First-principles data

Compound, Space group, Method, Remark, Result
AlS (aluminum sulfide), #166, r2SCAN+rVV10, -, average electron effective mass 0.49 m_0
CuInHfS3 (copper indium hafnium sulfide), #11, r²SCAN, -, m*_DOS (electrons) 1.4 m_0; conduction band effective density of states Nc at 300 K 4e+19 cm⁻³; E_CB2 − E_CB1 0.21 eV; effective mass of a hole (m*h) 1.4 m_0; hole density-of-states effective mass 3.0 m_0; NV (300 K) 1.3e+20 cm⁻³
intermetallic Sc3RhZn2, #65, r²SCAN, -, C44 66.1 GPa; C55 69.8 GPa; C66 35.1 GPa
Ba5Si2N6, #15, r²SCAN, -, hole band mass in a direction inclined at 21° to [100] 1.5 m_0; mh* (∥ b) 2.0 m_0; m*h (9° off [101]) 5.2 m_0
Ca2ZrWO6, P21/c, r2SCAN+U shifted to the HSE06 gap, -, theoretical absorption onset energy minus bandgap 0.25 eV; photon energy at which the direct absorption coefficient reaches 10 μm⁻¹ 2.92 eV; direct absorption coefficient at 589 nm 0.50 per μm; ideal solar cell efficiency for a 0.5 μm thick absorber with direct absorption only 21.5 %
intermetallic V2RhIr, #123, r²SCAN, -, shortest V–Ir distance 2.65 angstrom; shortest V–Rh distance 2.65 angstrom
C14H11ClN2O, P-1, r2SCAN+rVV10, -, m* of holes at 13° from the normal to (001) 5.9 m_0; mh at 10° to the (100) plane normal 24 m_0; effective mass of holes at 11° to the b-axis 42 m_0
Cu3SbP4O16, #6, r²SCAN, -, ΔE to next VB (same spin) 0.47 eV
PdTeSe, #31, r²SCAN, -, ΔEf -0.28 eV/atom
Pd3ScO6, Cmmm, r²SCAN, -, modulus of rigidity 63.3 GPa; E 172 GPa; transverse contraction ratio 0.36; ρ 6.71 g/cm^3; modulus of hydrostatic compression 205 GPa; elastic anisotropy (universal index) 0.82
intermetallic TiV3W4, #47, r²SCAN, -, Fermi-level density of states g(EF) in the presence of SOC 1.04 per eV per atom; atomisation energy per atom including spin-orbit effects 6.13 eV/atom
LaTaS4 (lanthanum tantalum sulfide), #141, r2SCAN+rVV10 shifted to the HSE06 gap, -, refractive index extrapolated to infinite wavelength 2.44; electronic dielectric constant 5.96; RI at 589 nm 2.64; double refraction at long wavelengths 0.188; Δn at 589 nm 0.229; photon energy at which the direct absorption coefficient reaches 1 μm⁻¹ 2.98 eV
La2AuSi2 (lanthanum gold silicide), #12, r²SCAN, -, D(EF) 0.47 per eV per atom
LiAuIn2Se4 (lithium gold indium selenide), #121, HSE06, -, theoretical energy gap 1.14 eV
Ba7Ti2Nb4O21 (barium titanium niobium oxide), #166, r²SCAN, -, atomic volume 14.0 Å^3/atom
YScC (yttrium scandium carbide), #11, r2SCAN+rVV10, -, mean net atomic charge of Y from Bader analysis 1.01 e; mean net atomic charge of Sc from Bader analysis 1.41 e; mean net atomic charge of C from Bader analysis -2.42 e
K2AgAuS2, C2/m, r2SCAN+SOC, -, VB spin splitting 0.00 meV; valence-band spin-splitting coefficient α 0.00 eV Å; CB spin splitting 0.00 meV; spin-splitting coefficient αCB 0.00 eV Å
Fr2NpCl6 (francium neptunium chloride), #225, r2SCAN+U, -, net magnetic moment μ 0.33 μ_B/atom
intermetallic CrRh4CuGa2, #123, r²SCAN, -, shortest Cr–Rh distance 2.58 angstrom; shortest Rh–Ga distance 2.58 angstrom; shortest Rh–Cu distance 2.59 angstrom
BaHfF6 (barium hafnium fluoride), #166, r²SCAN, -, hydrostatic pressure coefficient of the energy gap 16.4 meV/GPa; theoretical band gap volume deformation potential -0.91 eV; theoretical dE_g^dir/d ln V -0.91 eV; modulus of hydrostatic compression 55.7 GPa
La2Sc2O, P4/mmm, r²SCAN, -, average Bader volume of La 29.2 Å³; average Bader volume of Sc 24.7 Å³; average Bader volume of O 13.0 Å³
Sc2CoAs2 (scandium cobalt arsenide), #194, r²SCAN, -, logarithmic volume derivative of the magnetic moment 1.28; modulus of hydrostatic compression 99.6 GPa
Lu3Y5O12 (lutetium yttrium oxide), #1, r²SCAN, -, C44 71.7 GPa; C55 64.6 GPa; C66 64.5 GPa; C14 0.4 GPa; C15 0.4 GPa; C16 -0.4 GPa
TiSn2V2S6 (titanium tin vanadium sulfide), #12, r²SCAN, "metallic, and in good metals electrons carry most of the heat", K/G 1.86; P-wave velocity VP 4.81 km s⁻¹; shear sound velocity 2.69 km s⁻¹; Debye sound velocity vD 2.99 km s⁻¹; characteristic Debye temperature Θ 323 K; κ_min 0.74 W/(m·K)